First-principles data

- TlAgSbBr6 (P-31c): r2SCAN+rVV10 atomic volume 32.2 A^3/atom